According to r2SCAN+rVV10, AlP(110) covered by CaTiO3(001) has an ideal work of separation of 1.72 J/m2, a shortest interfacial contact distance of 1.82 angstrom and an interface dipole potential step ΔV of -2.28 eV.